Calculated properties

crystal	system	method	remark	result
aqueous-phase oxidation of SiH₂(OH)-SnH₃ (a cluster representing SiGeSn) at the Si-Sn bond by the HO₂⁻ ion	stepwise oxidative pathway, 1 M etchant, 3 added explicit waters	LC-ωPBE-D3(BJ)/SMD//B3LYP-D4	this method missed its lab check; the change with temperature is unreliable	log10 of the Eyring rate constant per bond (s⁻¹) at 80 °C and 1 M etchant 4.7
wet chemical oxidation of the Ga-N bond in GaN (cluster model GaCl₂(H₂O)-NH₂) by aqueous H₂O₂	stepwise oxidative pathway, 1 M etchant, 3 added explicit waters	LC-ωPBE-D3(BJ)/SMD//B3LYP-D4	this method missed its lab check; the change with temperature is unreliable; the metal has fewer neighbors than in many solids, so may react far more easily than its film; the metal may hold too few waters; ωB97M-V's barriers on metals are below measured ones	log10 of the Eyring rate constant per bond (s⁻¹) at 80 °C and 1 M etchant -17.4
wet-chemical oxidation of the Si-C bond in a SiOCH low-k dielectric (Si(OH)₃-CH₃ cluster) by aqueous H₂SO₅	+3 explicit H2O, [preassociated etchant] = 1 M, stepwise oxidation	LC-ωPBE-D3(BJ)/SMD//B3LYP-D4	this method missed its lab check; the change with temperature is unreliable	log₁₀(k_TST/s⁻¹) per bond (80 °C, [preassociated etchant] = 1 M) -15.4; log₁₀(k_TST/s⁻¹) per bond (130 °C, [preassociated etchant] = 1 M) -13.2
the aqueous cleavage of the Si-O bond of Si(CH=CH2)(OH)2-OSiH3 (a cluster model of a low-k film or a silane's monolayer) by water	3 further explicit waters, in pure water, associative path	ωB97M-V/C-PCM//B3LYP-D4	this method missed its lab check; the change with temperature is unreliable	decadic logarithm of the Eyring–Polanyi rate per bond in s⁻¹ at 80 °C in neat water -4.2; decadic logarithm of the Eyring–Polanyi rate per bond in s⁻¹ at 160 °C in neat water -2.9